According to r2SCAN, V2Pt3 (Immm, no. 71) (P = 6 GPa) has a longest Pt–neighbour distance in the first coordination sphere of 2.776 Å and a (V − V0)/V0 of -2.158 %.